Computed values

| Crystal | Symmetry | System | Method | Result |
|---|---|---|---|---|
| monoclinic Na3InZrSiO4(PO4)2 | Cc, #9 | - | DFT (r2SCAN) | density 3.40 g/cm3; energy above the convex hull of competing phases 43 meV/atom; cohesion energy 5.49 eV atom⁻¹ |
| orthorhombic Ti5Ge4 | Pnma, #62 | - | DFT (r2SCAN) | incompressibility 138 GPa |
| monoclinic barium pyroborate | P2_1/c, #14 | - | DFT (r2SCAN) | incompressibility 66 GPa |
| tetragonal MgNi2O4 | I4_1/amd, #141 | - | DFT (r2SCAN) | density 4.93 g/cm3; energy above the convex hull of competing phases 29 meV/atom; cohesion energy 4.81 eV atom⁻¹; total density of states (TDOS) at EF 0.03 per eV per atom |
| (001) orthorhombic Hf6Fe5Cu surface | Immm, #71 | - | DFT (r2SCAN) | surface energy per unit area 2.12 J m⁻² |
| Ti3C2H | R3m | (0001) surface | DFT (r2SCAN) | surface energy per unit area 1.52 J m⁻² |
| Mo2GaC MAX phase | - | - | DFT (LDA) | incompressibility 219 GPa |
| monoclinic Ba8Bi4O17 | Cm, #8 | - | an optimally tuned hybrid with spin-orbit coupling | computed bandgap energy 2.21 eV |
| rhombohedral Li3Sc5S8 | R-3m, #166 | - | DFT (r2SCAN) | net magnetization 0.00 μB per atom |
| LiFeAlH6 | R3 | - | hybrid DFT (HSE06) | computed min. direct gap 3.23 eV |
| tetragonal Mn6Fe7 | I4/mmm, #139 | - | DFT (r2SCAN) | cell volume per atom 12.7 Å³/atom |
| triclinic Hf15SiO32 | P1, #1 | - | r²SCAN+rVV10 | cell volume per atom 11.3 Å³/atom |